First-principles data

At the DFT (r2SCAN) level, tetragonal Gd5In3O in I4/mcm shows a Fermi-level DOS projected onto Gd 5d orbitals (per eV per Gd atom) of 0.68, a Fermi-level DOS projected onto Gd 4f orbitals (per eV per Gd atom) of 0.024, a Fermi-level DOS projected onto In 5s orbitals (per eV per In atom) of 0.018, a Fermi-level DOS projected onto In 5p orbitals (per eV per In atom) of 0.52 and a Fermi-level DOS projected onto O 2p orbitals (per eV per O atom) of 0.020.

According to DFT (r2SCAN), Hf2CuAl in Amm2 has a Fermi-level DOS projected onto Hf 5d orbitals (per eV per Hf atom) of 1.23, a Fermi-level DOS projected onto Cu 3d orbitals (per eV per Cu atom) of 0.21 and a Fermi-level DOS projected onto Al 3p orbitals (per eV per Al atom) of 0.33.

At the DFT (r2SCAN) level, CrNi9Ga2 in P4/mmm shows a Fermi-level DOS projected onto Cr 3d orbitals (per eV per Cr atom) of 1.01, a Fermi-level DOS projected onto Ni 3d orbitals (per eV per Ni atom) of 0.91, a Fermi-level DOS projected onto Ga 4s orbitals (per eV per Ga atom) of 0.039 and a Fermi-level DOS projected onto Ga 4p orbitals (per eV per Ga atom) of 0.12.

According to r2SCAN+rVV10, Sn2Se3 in P-3m1 has a Fermi-level DOS projected onto Sn 5s orbitals (per eV per Sn atom) of 0.24, a Fermi-level DOS projected onto Sn 5p orbitals (per eV per Sn atom) of 0.078 and a Fermi-level DOS projected onto Se 4p orbitals (per eV per Se atom) of 0.30.

At the DFT (r2SCAN) level, orthorhombic BaAu7Ge2 in Cmmm shows a Fermi-level DOS projected onto Ba 5d orbitals (per eV per Ba atom) of 0.19, a Fermi-level DOS projected onto Au 5d orbitals (per eV per Au atom) of 0.087, a Fermi-level DOS projected onto Ge 4s orbitals (per eV per Ge atom) of 0.058 and a Fermi-level DOS projected onto Ge 4p orbitals (per eV per Ge atom) of 0.48.

At the DFT (r2SCAN) level, Ho5Pt4 in Pnma shows a Fermi-level DOS projected onto Ho 5d orbitals (per eV per Ho atom) of 0.77 and a Fermi-level DOS projected onto Pt 5d orbitals (per eV per Pt atom) of 0.13.

According to r2SCAN+rVV10, triclinic RuCl2F5 in P-1 has a Fermi-level DOS projected onto Ru 4d orbitals (per eV per Ru atom) of 0.67, a Fermi-level DOS projected onto Cl 3p orbitals (per eV per Cl atom) of 0.74 and a Fermi-level DOS projected onto F 2p orbitals (per eV per F atom) of 0.066.

According to DFT (r2SCAN), tetragonal Ca2Au2In in P4/mbm has a Fermi-level DOS projected onto Ca 3d orbitals (per eV per Ca atom) of 0.43, a Fermi-level DOS projected onto Au 5d orbitals (per eV per Au atom) of 0.058, a Fermi-level DOS projected onto In 5s orbitals (per eV per In atom) of 0.045 and a Fermi-level DOS projected onto In 5p orbitals (per eV per In atom) of 0.93.

At the DFT (r2SCAN) level, hexagonal Sc3Cu4Sn2 in P-62m shows a Fermi-level DOS projected onto Sc 3d orbitals (per eV per Sc atom) of 1.05, a Fermi-level DOS projected onto Cu 3d orbitals (per eV per Cu atom) of 0.16, a Fermi-level DOS projected onto Sn 5s orbitals (per eV per Sn atom) of 0.015 and a Fermi-level DOS projected onto Sn 5p orbitals (per eV per Sn atom) of 0.33.

According to DFT (r2SCAN), rhombohedral SrMgAu4Al2 in R-3m has a Fermi-level DOS projected onto Sr 4d orbitals (per eV per Sr atom) of 0.43, a Fermi-level DOS projected onto Au 5d orbitals (per eV per Au atom) of 0.075 and a Fermi-level DOS projected onto Al 3p orbitals (per eV per Al atom) of 0.43.

According to DFT (r2SCAN), tetragonal Ta5VSn2 in P-4m2 has a Fermi-level DOS projected onto Ta 5d orbitals (per eV per Ta atom) of 0.96, a Fermi-level DOS projected onto V 3d orbitals (per eV per V atom) of 1.46, a Fermi-level DOS projected onto Sn 5s orbitals (per eV per Sn atom) of 0.014 and a Fermi-level DOS projected onto Sn 5p orbitals (per eV per Sn atom) of 0.15.

At the DFT (r2SCAN) level, rhombohedral BaPdGaAl in R3m shows a Fermi-level DOS projected onto Ba 5d orbitals (per eV per Ba atom) of 0.83, a Fermi-level DOS projected onto Pd 4d orbitals (per eV per Pd atom) of 0.23, a Fermi-level DOS projected onto Ga 4s orbitals (per eV per Ga atom) of 0.042, a Fermi-level DOS projected onto Ga 4p orbitals (per eV per Ga atom) of 0.57 and a Fermi-level DOS projected onto Al 3p orbitals (per eV per Al atom) of 0.52.